We ran CCSD(T)//ωB97X-D3(BJ) on the gas-phase electron-impact dissociative ionization e + MnCl(CO)₂ → Mn(CO)₂⁺ + Cl + 2e (remark: not checked against measurements) and found that its thermochemical reaction threshold ΔE(0 K) is 10.80 eV. We ran HSE on the (As_Si + P_Si) complex in quartz (silica) [P3₂21, no. 154] (charge -1, spin 1/2, about C1 symmetry, nucleus: As with 3 O at 1.82 to 2.07 Å, part of the defect and with the most spin) (remark: this charge is never the stable one) and found that its ⁷⁵As NQCC is -257 MHz, its EFG asymmetry parameter η is 0.34, its ∫(ρ↑ − ρ↓) dV over the atom's Voronoi cell is 0.686 electrons, its s-projected spin magnetization within the atom's PAW sphere is 0.005 electrons, its integrated p spin density inside the atomic PAW sphere is 0.399 electrons and its Nd↑ − Nd↓ in the atom's PAW sphere is 0.007 electrons. When Lu3BC3 [Cmcm] (r2SCAN structure, axes a < b < c) is calculated with PBEsol + Boltzmann transport with a constant mean free path (remark: not checked against measurements), the [ρ(B) − ρ(0)]/ρ(0) (orbital, B ⊥ J, mean of three axes, Bλ = 100 T nm) is 0.92 %, the [ρ(B) − ρ(0)]/ρ(0) (orbital, B ⊥ J, mean of three axes, Bλ = 1000 T nm) is 33 %, the longitudinal orbital magnetoresistance Δρ/ρ at Bℓ = 100 T nm, averaged over three axes is 0.18 % and the longitudinal orbital magnetoresistance Δρ/ρ at Bℓ = 1000 T nm, averaged over three axes is 3.0 %. When the reaction AcOH → OAc* + H* (by O-H scission, opening one of the surface's Si-N bonds; AcOH = acetic acid) on amorphous Si₃N₄ surface with 4.3 NH₂ nm⁻² and 4.3 NH nm⁻² (1.16 nm² periodic slab, gas held at 10 Pa) is calculated with transition-state theory on r2SCAN+rVV10 (remark: this method missed its lab check on sticking probabilities; its edge-sharing tetrahedra may be unusually reactive; one patch of a glass that a learned potential made; the slab has a lower form; with estimated vibrations), the log10(A / s⁻¹) for the reaction from the adsorbed state at 250 °C is 13.3 and the decadic logarithm of the rate coefficient in s⁻¹ for reaction out of the adsorbed state at 250 °C is 8.4. We ran DD-r2SCAN + one-dimensional multiphonon theory with HSE06 coupling on a technetium atom occupying a gallium lattice site in wurtzite gallium nitride (net spin 1 μB at charge +1 and 0 μB at charge 0) (remark: other routes probably dominate; depends on where the coupling is taken; such values missed their lab check badly, and real capture can be far faster) and found that its electron trapping cross-section at 300 K, direct multiphonon mechanism, trap charge +1 before capture is 3.9e-18 cm². When substitutional Ni on Al sites at the NiAl(110)/O-terminated α-quartz SiO₂(0001) coincidence interface (substituting on the most open Al site, one antisite atom per 1.74 nm², matched at 15:8 surface cells, rotated by 30°, SiO2 strained by 2.9% and 0.8%) is calculated with r²SCAN (remark: not checked against measurements; an idealized interface, with no sites tried inside the SiO2; the partner has distorted), the solute binding energy relative to a substitutional site in bulk NiAl, negative if bound is 0.42 eV. We ran CCSD(T)//PBE0-D3(BJ) on the gas-phase reaction As(OiPr)3 → As(OiPr)2 + OiPr (remark: not checked against measurements) and found that its bond dissociation enthalpy (BDE) at 298 K is 338.7 kJ mol⁻¹. When Zn on Ge's site in rutile GeO2 [P42/mnm] (in its lowest form at each charge) is calculated with HSEsol (remark: not checked against measurements), the (-1/-2) defect level above the top of the valence band is 1.06 eV, the pressure coefficient of the (-1/-2) charge transition level with respect to the valence band edge is 15 meV/GPa and the pressure coefficient of EC − ε(-1/-2) is 37 meV/GPa. When the polar Ab Bc configuration of parallel bilayer BN (compressed along the stacking direction at 2 GPa, stacking written bottom first, anions in caps) is calculated with HSE06 on r2SCAN+rVV10 geometries (remark: not checked against measurements), the VBM at K relative to the vacuum level above is -6.482 eV, the VBM weight on layer 1 from the bottom is 100 %, the VBM weight on layer 2 from the bottom is 0.00 %, the vacuum-aligned CBM at M (top-side vacuum reference) is -0.718 eV, the layer-projected weight of the conduction band minimum (CBM) on layer 1 from the bottom is 37 % and the layer-projected weight of the conduction band minimum (CBM) on layer 2 from the bottom is 63 %. We ran HSE06 (relaxed in HSE06) on a-InGaZnO (In:Ga:Zn = 5:1:6) with one O atom replaced by N (on a fourfold-coordinated O site with Zn (1.94, 1.97, 2.03 Å) and In (2.10 Å) neighbors in the pristine host) (remark: a learned potential made the glass; not checked against measurements, and a related check on crystals missed; the RPA puts such levels lower in energy; one site in one model) and found that its (+1/-1) defect level below the bottom of the conduction band is 0.44 eV. When C interstitial at the (10-12) coherent twin boundary in hexagonal ruthenium [P6₃/mmc, no. 194] is calculated with r²SCAN (remark: not checked against measurements), the ΔE_seg, most favourable site in the fault, negative values favouring segregation is -0.854 eV. When an O atom (in CO; bonded to C; one of 2 alike) of reacted W(CO)6 (split into C4O4W (on Rh) and 2 × CO (on Rh)) on Rh(111) (clean surface) (adsorbate coverage of 1.01 per nm²) is calculated with RPBE ΔSCF on r2SCAN+rVV10 geometries (remark: its lab check passed, but had no case like this; other products may be lower), the O 1s core-electron binding energy (CEBE) from EF on a scale anchored to one measured line is 530.33 eV. We ran scalar-relativistic MP2 on a neutral K atom interacting with a neutral Se atom in vacuum (state: lowest found, energy reference: free atoms) (remark: not checked against measurements) and found that its interaction energy at a separation of 0.4 Å is 2322.2 eV, its interaction energy at a separation of 0.45 Å is 1692.2 eV, its interaction energy at a separation of 0.5 Å is 1218.1 eV, its interaction energy at a separation of 0.6 Å is 677.8 eV, its interaction energy at a separation of 0.7 Å is 414.7 eV and its interaction energy at a separation of 0.8 Å is 270.0 eV. When gaseous COF2⁺ (doublet, cation of: carbonyl fluoride) is calculated with ωB97X-D3(BJ), the zero-point energy is 0.378 eV. We ran r2SCAN+rVV10 on the 16-cation-layer free-standing (110) slab of NaCl-type AlN (Fm-3m) (adsorbate-free) (remark: not checked against measurements) and found that its mean cation–N bond length for 4-coordinate N at the surface is 1.97 angstrom and its average Bader charge of 4-fold coordinated surface N is -2.27 e. We ran DLPNO-CCSD(T)/CBS//B3LYP-D4 plus ωB97M-V/SMD solvation on the aqueous reaction between the HF₂⁻ anion and SiH(SiH₃)₂-H (a cluster analogue of silicon) that breaks the Si–H bond (plus 2 explicit H2O, etchant conc. 1 M, proceeding associatively) (remark: this method missed its lab check) and found that its Gibbs free energy of the reactant complex relative to the separated reactants at 25 °C is 31.7 kJ mol⁻¹, its ΔG_TS1 relative to the sum of the isolated reactants (Si–F bond making, T = 25 °C) is 81.3 kJ mol⁻¹, its Gibbs free energy change for forming the intermediate adduct from the separated reactants at 25 °C is 72.3 kJ mol⁻¹, its ΔG‡ of TS2 (Si–H scission with H transfer, 25 °C) measured from the separated reactants is 88.4 kJ mol⁻¹ and its G(product complex) − G(separated reactants) at 25 °C is -43.3 kJ mol⁻¹.